Computed values

## monoclinic Sn6S2Se3Te (C2/m)
DFT-r2SCAN results
remark: doubtful: it includes the strain energy of another functional's geometry
enthalpy of formation: -0.36 eV per atom

## monoclinic HfO2 (P21/c), +2% biaxial strain in the (010) plane, other dimensions held
HSE06+BSE results
index of refraction at 589 nm (excitons included): 2.220
expt.: HfO2 (monoclinic, P21/c): refractive index = 1.89 (film, at 630 nm, sputtered 180 min, 780 nm thick, spectrophotometry)